bismuth (Bi) in C2/m | r²SCAN+rVV10 | magnetic moment per atom 0.0 μ_B/atom
NaScCoH5 in P4/nmm | r²SCAN | magnetic moment per atom 0.0 μ_B/atom